DFT results

Formula & Space group & System & Functional & Remark & Result \\
\hline
Pd2 V1 (100) surface & Immm, no. 71 & film thickness 9.4 Å & r²SCAN & doubtful: it includes the strain energy of another functional's geometry & surface formation energy 2.15 J/m² \\
Ba3Zn4Ge2 & C2/m & (110) surface, 8.2 Å film & GGA-PBEsol & - & surface formation energy 0.83 J/m² \\
Bi1 Cu1 Se3 Sn1 & P2_1/m, no. 11 & - & HSE & - & cell volume per atom 25.9 Å³ per atom \\
Al5 Ga1 Ni4 Pt2 & I4mm, no. 107 & well-separated dopants & MS-PBEl & - & electronic density of states near the Fermi level (within about 0.4 eV) 0.400 states/eV per atom \\